Computed values

We ran optB86b-vdW on r2SCAN geometries on Si incorporated on the Ta sublattice in N1 Ta2 (space group P-31m, trigonal) (rich limits from the elemental reference phases or the onset of spontaneous vacancy formation, neglecting secondary compound phases) (remark: not checked against measurements) and found that its dissolution energy of Si from bulk Si (Ta-rich) is 2.92 eV and its dissolution energy of Si from bulk Si (N-rich) is 1.37 eV. We ran RPBE on r2SCAN geometries on Al incorporated on the W sublattice in N1 W1 (space group Pm-3m, cubic) (remark: not checked against measurements) and found that its dissolution energy of Al with elemental bulk Al and W as reference states is 0.68 eV. When a F interstitial in Al1 Os1 (space group Pm-3m, cubic) (energetically preferred site, F with 2 Al and 2 Os neighbors, HF as the F source, H2 released) is calculated with r2SCAN+rVV10 on rescaled r2SCAN geometries (remark: not checked against measurements), the solution energy without ZPE correction is 3.93 eV and the solution energy including r2SCAN zero-point energy is 3.88 eV. We ran PBEsol on r2SCAN geometries on Pd incorporated on the Al sublattice in Al3 Sc1 (space group Pm-3m, cubic) (remark: not checked against measurements) and found that its dissolution energy of Pd with elemental bulk Pd and Al as reference states is -1.23 eV. We ran r2SCAN+rVV10 on one Ne atom in TiO2 with an amorphous structure (deepest energy well in a single cell, centered 2.43 Å from the closest atom of the undisturbed matrix, with a closest contact of 2.56 Å between Ne and O) (remark: not checked against measurements; a learned potential made the glass) and found that its energy of solution from the gas phase (negative if energetically favourable) is 0.11 eV and its zero-point energy correction to the solution energy is 0.03 eV. When Au incorporated on the N sublattice in N1 Ti1 (space group Fm-3m, cubic) is calculated with optB86b-vdW on r2SCAN geometries (remark: not checked against measurements), the Au impurity formation energy, referenced to bulk Au and N2 is 8.10 eV. We ran RPBE on rescaled r2SCAN geometries on Cl bound to the N vacancy in N1 Ta1 (space group P-62m, hexagonal) (Cl neighboring 5 Ta and 4 N, vacancy creation included, reference states: Cl2(g) for added Cl, elemental nitrogen for removed N) (remark: not checked against measurements) and found that its solution energy without ZPE correction is 6.42 eV and its solution energy including r2SCAN zero-point energy is 6.48 eV. We ran r2SCAN+rVV10 on r2SCAN geometries on Ge_i in a-SiCN:H ([H] = 39 at.%) (charge state q = +1, electron chemical potential at midgap, average over the cells' most stable sites) (remark: not checked against measurements; the glass is a bond-switching model) and found that its dissolution energy relative to bulk Ge is 2.46 eV and its solution energy relative to a free Ge atom is -1.60 eV. When one HF molecule in amorphous SiCN:H dielectric whose H atomic fraction is 39% (represented by Si36N22C28H54) (deepest energy well in a single cell, centered 1.89 Å from the closest atom of the undisturbed matrix, with a closest contact of 1.34 Å between H and N) is calculated with r2SCAN on r2SCAN+rVV10 geometries (remark: not checked against measurements; the glass is a bond-switching model; for the intact gas, which may also react with the glass), the energy of solution from the gas phase (negative if energetically favourable) is -0.59 eV. We ran r2SCAN on a Zn interstitial in N1 Zr1 (space group Fm-3m, cubic) (remark: not checked against measurements; it pushes an atom of N off its site) and found that its dissolution energy of Zn, referenced to bulk Zn is 7.92 eV. When Sn incorporated on the Ni sublattice in Al1 Ni1 (space group Pm-3m, cubic) (rich limits from the elemental reference phases or the onset of spontaneous vacancy formation, neglecting secondary compound phases) is calculated with r2SCAN (remark: not checked against measurements), the dissolution energy of Sn from bulk Sn (Ni-rich) is 3.65 eV and the dissolution energy of Sn from bulk Sn (Al-rich) is 2.60 eV. We ran r2SCAN on r2SCAN+rVV10 geometries on one Cl2 molecule in densified a-SiO2 (deepest energy well in a single cell, centered 2.75 Å from the closest atom of the undisturbed matrix, with a closest contact of 2.80 Å between Cl and O) (remark: not checked against measurements; the glass is a bond-switching model; for the intact gas, which may also react with the glass) and found that its energy of solution from the gas phase (negative if energetically favourable) is 0.40 eV. When one CO molecule in low-k organosilicate glass (SiCOH) with a 2:3 CH3:Si ratio (Si27C18O45H54 supercell) (deepest energy well in a single cell, centered 2.51 Å from the closest atom of the undisturbed matrix, with a closest contact of 2.55 Å between O and H) is calculated with r2SCAN on r2SCAN+rVV10 geometries (remark: not checked against measurements; the glass is a bond-switching model), the energy of solution from the gas phase (negative if energetically favourable) is 0.00 eV. When Mo incorporated on the Ti sublattice in Si2 Ti1 (space group Fddd, orthorhombic) (rich limits from the elemental reference phases or the onset of spontaneous vacancy formation, neglecting secondary compound phases) is calculated with r2SCAN (remark: not checked against measurements), the dissolution energy of Mo from bulk Mo (Ti-rich) is 0.13 eV and the dissolution energy of Mo from bulk Mo (Si-rich) is -1.46 eV. When W on Si's site in CoSi2 (space group Fm-3m) (rich limits set by the pure elements or spontaneous vacancies, ignoring other compounds) is calculated with optB86b-vdW on r2SCAN geometries (remark: not checked against measurements), the dissolution energy of W from bulk W (Co-rich) is 0.25 eV and the dissolution energy of W from bulk W (Si-rich) is 0.93 eV. We ran r2SCAN+rVV10 on rescaled r2SCAN geometries on C bound to the Pt vacancy in Al2 Pt1 (space group Fm-3m, cubic) (vacancy creation plus C insertion beside 8 Al, CH4 dissociating to supply C and give off H2, removed Pt at the pure element's chemical potential) (remark: not checked against measurements) and found that its solution energy without ZPE correction is 5.00 eV and its solution energy including r2SCAN zero-point energy is 4.37 eV. When Zn incorporated on the Si sublattice in Ni1 Si1 (space group Pnma, orthorhombic) (rich limits from the elemental reference phases or the onset of spontaneous vacancy formation, neglecting secondary compound phases) is calculated with RPBE on r2SCAN geometries (remark: not checked against measurements), the dissolution energy of Zn from bulk Zn (Ni-rich) is -0.46 eV and the dissolution energy of Zn from bulk Zn (Si-rich) is 0.47 eV. We ran r2SCAN on r2SCAN+rVV10 geometries on one NH3 molecule in amorphous sp²-BN (deepest energy well in a single cell, centered 2.03 Å from the closest atom of the undisturbed matrix, with a closest contact of 1.53 Å between N and B) (remark: not checked against measurements; the glass is a bond-switching model; bonds of the glass change; for the intact gas, which may also react with the glass) and found that its energy of solution from the gas phase (negative if energetically favourable) is -2.61 eV. We ran optB86b-vdW on r2SCAN geometries on Ru on Hf's site in Hf (space group P63/mmc) (remark: not checked against measurements) and found that its dissolution energy of Ru, referenced to bulk Ru is 0.08 eV. We ran PBEsol on r2SCAN geometries on an extra Re atom in amorphous Ti37Al27C36 (relaxed from the largest voids, mean over sites) (remark: not checked against measurements; a learned potential made the glass) and found that its dissolution energy relative to bulk Re is -0.08 eV. We ran r2SCAN+rVV10 on r2SCAN geometries on an extra Mg atom in organosilicate glass (SiCOH) with CH2 as a quarter of its bridges (charge +1, Fermi level at mid-gap, mean over cells' lowest sites) (remark: not checked against measurements; the glass is a bond-switching model) and found that its dissolution energy relative to bulk Mg is 1.04 eV and its solution energy relative to a free Mg atom is -0.78 eV. When an extra Mo atom in phosphosilicate glass with one P to eight Si (charge +2, Fermi level at mid-gap, mean over cells' lowest sites) is calculated with r2SCAN+rVV10 on r2SCAN geometries (remark: not checked against measurements; the glass is a bond-switching model), the dissolution energy relative to bulk Mo is 4.14 eV and the solution energy relative to a free Mo atom is -1.85 eV. When a Li interstitial in C1 W1 (space group P-6m2, hexagonal) is calculated with optB86b-vdW on r2SCAN geometries (remark: not checked against measurements), the dissolution energy of Li, referenced to bulk Li is 2.55 eV. We ran r2SCAN+rVV10 on one Ar atom in Si40O70 model of amorphous SiOₓ with x = 1.75 (deepest energy well in a single cell, centered 3.44 Å from the closest atom of the undisturbed matrix, with a closest contact of 3.44 Å between Ar and O) (remark: not checked against measurements; the glass is a bond-switching model) and found that its energy of solution from the gas phase (negative if energetically favourable) is -0.28 eV and its zero-point energy correction to the solution energy is 0.01 eV. We ran r2SCAN+rVV10 on r2SCAN geometries on a single Ba impurity in carbon-doped silicon oxide (SiCOH) with 25% CH2 bridging (in the 0 charge state, mean over the most stable site of each cell) (remark: not checked against measurements; the glass is a bond-switching model) and found that its dissolution energy relative to bulk Ba is -0.53 eV and its solution energy relative to a free Ba atom is -2.73 eV. When an P atom dissolved interstitially in amorphous Ta2N (inserted into the largest voids, then relaxed, average over sites) is calculated with PBEsol on r2SCAN geometries (remark: not checked against measurements; a learned potential made the glass; the glass settled further at some sites), the dissolution energy relative to bulk P is -2.15 eV. When Co incorporated on the Nb sublattice in N1 Nb2 (space group P-31m, trigonal) (rich limits from the elemental reference phases or the onset of spontaneous vacancy formation, neglecting secondary compound phases) is calculated with optB86b-vdW on r2SCAN geometries (remark: not checked against measurements), the dissolution energy of Co from bulk Co (Nb-rich) is 2.42 eV and the dissolution energy of Co from bulk Co (N-rich) is 0.85 eV. When one H2 molecule in Ta2O5 with an amorphous structure (deepest energy well in a single cell, centered 2.59 Å from the closest atom of the undisturbed matrix, with a closest contact of 2.36 Å between H and O) is calculated with PBE0-D3(BJ) on r2SCAN+rVV10 geometries (remark: not checked against measurements; a learned potential made the glass), the energy of solution from the gas phase (negative if energetically favourable) is -0.11 eV. We ran PBE0-D3(BJ) on r2SCAN+rVV10 geometries on one CO molecule in amorphous SiO2 with one OH group to six Si (modelled as Si36O75H6) (at one cell's lowest site, centred 3.17 Å from the nearest atom of the undisturbed glass, closest contact C to O 3.15 Å) (remark: not checked against measurements; the glass is a bond-switching model) and found that its energy of solution from the gas phase (negative if energetically favourable) is -0.33 eV. We ran r2SCAN on W incorporated on the Al sublattice in Al3 Ti1 (space group I4/mmm, tetragonal) (most favorable crystallographically distinct site, rich conditions limited only by the pure elements or spontaneous vacancies, no other intermetallics or compounds included) (remark: not checked against measurements) and found that its dissolution energy of W from bulk W (Ti-rich) is 0.67 eV and its dissolution energy of W from bulk W (Al-rich) is 1.25 eV. When an Mo atom inserted into amorphous SiOCN containing 11% H (charge state q = +1, electron chemical potential at midgap, average over the cells' most stable sites) is calculated with HSE06 on r2SCAN geometries (remark: not checked against measurements; the glass is a bond-switching model), the solution energy relative to a free Mo atom is -1.65 eV. We ran RPBE on r2SCAN geometries on an Rh atom dissolved interstitially in amorphous Pd80Si20 (inserted into the largest voids, then relaxed, average over sites) (remark: not checked against measurements; a learned potential made the glass) and found that its dissolution energy relative to bulk Rh is 0.61 eV and its solution energy at the saddle point of the lowest-barrier hop, relative to bulk Rh is 1.45 eV.